Within rev-vdW-DF2, the band of the O-H stretch of hydrogen-bonded OH bonded to Si (the lower in wavenumber of 2 such; 7 modes per cell) on α-quartz SiO2(0001) with 9.7 geminal silanols per nm² (supercell cross-section 1.4 nm²) (remark: not checked against measurements) is found to have an IR intensity per cell with the field normal to the surface of 41 km/mol.
Within r²SCAN, an O atom (bonded to 2 Ga and 1 Zn; 2.48 Å from the defect) at an O vacancy holding two H (charge 0; as two H on metals; the missing O was bonded to 3 Ga; nearest metals Ga at 1.6 Å, Ga at 2.1 Å, Ga at 2.8 Å, Ga at 2.9 Å and Zn at 3.3 Å) in non-crystalline InGaZnO4 formed by cooling at 3 kelvin per picosecond (remark: such values missed their lab check; a learned potential made the glass; includes a lasting rearrangement of the glass) is found to have a C_Q(¹⁷O) of -4.36 MHz and an EFG tensor asymmetry of 0.44.
Within BEEF-vdW on rev-vdW-DF2 geometries, an ordered monolayer of the carboxylic acid C9H18O2 (R-COOH → RCOO* + H*, R = octyl, H* on a surface anion) on bare monoclinic HfO2(-111) (2.29 molecules per nm², 1 per cell) (remark: not checked against measurements) is found to have a monolayer formation energy per molecule from the uncoated substrate and the vapor (negative values favorable) of -2.44 eV.
Tricarbonyl(2,3-dimethylbutadiene)ruthenium adsorbed on Co(0001) (clean surface) (cell footprint 0.84 nm², gas pressure set to 10 Pa) was studied in transition-state theory on rev-vdW-DF2//r2SCAN+rVV10 (remark: this method missed its lab check on desorption), where its base-10 logarithm of the equilibrium fractional coverage of the intact adsorbate at 250 °C, without reactions equals 0.0.
Within optB88-vdW//r2SCAN+rVV10, the reaction O-H* + HfCl4 → O-HfCl3* + HCl at a full inhibitor layer of acetylacetone (enol) (bound by Hacac + OH* → C5H7O2* + H2O; 2.5 per nm²), less one molecule per cell, on model Ru native oxide: disordered RuO2 overlayer on Ru(0001), 3.8 OH per nm² (simulation cell cross-section 1.57 nm²) (remark: not checked against measurements; its electronic state is in doubt; one patch of a glass that a learned potential made) is found to have a net reaction energy with reactants and products at infinite separation of -1.60 eV.
the gas-phase dissociation SiMe2F(NHSiMe3) → SiMeF(NHSiMe3) + CH3 was studied in ωB97M-V//ωB97X-D3(BJ) (remark: not checked against measurements), where its bond dissociation energy at 0 K equals 4.16 eV.
Within r2SCAN with semicore states, an In atom (bonded to 7 O at 2.03 to 2.64 Å) in amorphous InGaO_x (In/Ga = 3/1) (non-defective cell, melt-quench realization 2) (remark: such values missed their lab check, which had only other elements; a learned potential made the glass) is found to have a C_Q(¹¹⁵In) of -314 MHz.
the reaction CHCCH* → CHC* + CH* on Rh(211) was studied in optB88-vdW//rev-vdW-DF2 (remark: the same calculation in rev-vdW-DF2 missed its lab check; DFT didn't follow the whole path), where its E_a from the adsorbed reactant equals 0.75 eV.